Computed values

crystal & symmetry & system & observed & functional & theoretical band gap Eg [eV] \\
\hline
Ti₃MoCN₃ & Pmm2 & - & - & HSE06 & 0.00 \\
TiAg₃ & P6₃/mmc & (0001) plane strained biaxially by -1% & - & r2SCAN-L & 0.00 \\
ZrMoGe₄ & Cmmm & - & - & PBEsol & 0.00 \\
VFe₄AlPb₂ & R3̄m & - & - & LDA & 0.00 \\
Ga₅N₄As & I4̄m2 & lattice fixed to that of Al₅N₄As & - & HSE12s & 0.00 \\
ordered Bi₂S₀.₅Se₂.₅ & C2/m & - & - & HSE06 & 0.56 \\
wurtzite magnesium telluride & P6₃mc & uniaxial strain ε = -1% along [112̄0] & unstrained MgTe (β, wurtzite, P63mc): band gap = 3.49 eV (direct) & HSE06 & 3.29 \\
TaHfRu₆ & P4/mmm & - & - & HISS+SOC & 0.00 \\
CaTl₂I₄ & C2/m & - & - & AM05 & 2.39 \\
ordered AlP₀.₄As₀.₆ & Imm2 & lattice fixed to that of Ga₅P₂As₃ & - & OFR2 & 1.49 \\
Ba3As2 & P-3m1 & - & - & TASK & 1.02 \\
Sr₂FeH₆ & Fm3̄m & - & - & LDA & 1.11 \\
Ge₃SbGaTe₆ & R3m & - & - & HSE06 & 0.00 \\
BaLuO₆I & P312 & +3% biaxial (0001) strain at constant perpendicular cell length & - & DD-r2SCANH+SOC & 5.66 \\
2H delafossite cuprous aluminate & - & +2% biaxial (112̄0) strain at constant perpendicular cell length & - & HSE06 & 3.23 \\
PbGe₈Si₃ & P3m1 & shear strain of +1.5% between the [11̄00] and [112̄0] directions & - & HISS & 0.15 \\